low-density non-crystalline InGaZnO₄ (mass density 5.24 g/cm³), O atom (bonded to 1 In and 2 Zn; 3.30 Å from the defect) at interstitial H (charge +1; as a hydroxyl; nearest metals Zn at 2.4 Å, In at 2.5 Å, In at 2.7 Å, In at 2.7 Å and Zn at 3.6 Å) / LAK on r²SCAN geometries (remark: such values missed their lab check; a learned potential made the glass) / C_Q (e²qQ/h) of ¹⁷O 4.78 MHz
a-In-Ga-O (cation ratio In:Ga = 3:1), O atom (bonded to 1 In and 2 Ga; 3.73 Å from the defect) at interstitial H (charge -1; as a hydroxyl; nearest metals In at 2.6 Å, In at 2.6 Å, In at 2.7 Å, Ga at 2.8 Å and Ga at 2.9 Å) / HSE06 on r²SCAN geometries (remark: such values missed their lab check; a learned potential made the glass; it may ionize in a larger cell; metals trap two of the electrons, and in HSE06 such forms are almost never as stable as charge +1) / C_Q (e²qQ/h) of ¹⁷O 6.17 MHz